Simulation summary

CsGaS$_2$-mC16 (C2/c); r2SCAN+SOC; formation energy: -1.27 eV per atom
Co$_3$Si (P6$_3$/mmc), ε_[0001] = -2.4%, uniaxial; GFN1-xTB (tight binding); lowest optical phonon at the zone centre (negative if imaginary): 87.41 cm⁻¹